Simulation summary

With DFT (r2SCAN), we obtain for ordered Ga0.5Al0.5BN2 [Amm2, no. 38] a lattice parameter along the a axis of 2.813 Å, a cell length b of 5.621 Å, a cell length c of 8.345 Å, a D_calc of 4.389 g/cm³, an average nearest-neighbor distance of 1.696 Å and a min. Al–1NN distance of 1.845 Å.

With DFT-PBEsol, we obtain for KAuSe [Pnma, no. 62] a directional harmonic mean hole mass ⟨1/mh*⟩⁻¹ of 1.851 mₑ, an arithmetic mean of the Voigt and Reuss shear moduli of 4.60 GPa, a Young's modulus (Voigt–Reuss–Hill average) of 11.73 GPa, a highest Gamma-point phonon wavenumber of the calculated cell of 241.4 cm^-1, a Poisson's ratio (Hill) of 0.274 and a longitudinal wave velocity of the polycrystalline aggregate of 1.657 km s⁻¹.

With DFT-PBEsol, we obtain for TiTaMo2 [F-43m] a ΔHf of -0.1 eV per atom.

Calculations on CaPdZn [Imma, no. 74] with rev-vdW-DF2 (remark: doubtful: it includes the strain energy of another functional's geometry) yield a ΔHf of -0.6 eV per atom.